First-principles data

[DFT-r2SCAN] Sn3In20N24 in P31m: bulk modulus K = 125 GPa
[r2SCAN+rVV10] TeSe2 in P-3m1: formation enthalpy = 0.0 eV atom⁻¹
[DFT-r2SCAN] Ir8Os4Ti8Ge3Si5 (11-20) surface in R3m (remark: may be polar): surface energy γ = 2.2 J/m^2
[DFT-r2SCAN] Ir2CuO6 in Cmmm (remark: the magnetic order is undecided): largest site-resolved magnetic moment = 0.67 Bohr magnetons, magnetisation μ_0M = 0.00 T, magnitude of the spin polarization at the Fermi level = 0.00 %, min(E_non-FM) − E_FM = -6 meV per magnetic atom
[r2SCAN+rVV10] AlGaMgTe4 in I-4: shear elastic modulus = 17 GPa, modulus of elasticity = 43 GPa
[r2SCAN+rVV10] Li2YCuI6 in Pmn21: calculated density = 4.39 g/cm^3, cohesive energy (E_coh) = 3.24 eV atom⁻¹
[DFT-r2SCAN] Ba2P in R-3m: calculated density = 3.41 g/cm^3, E_hull (compound itself excluded from the hull) = -6 meV per atom, cohesive energy (E_coh) = 3.53 eV atom⁻¹, total density of states (TDOS) at E_F = 0.29 per eV per atom
[DFT-r2SCAN] Zn3CdO4 (210) surface in Pmn2_1: surface energy γ = 1.0 J/m^2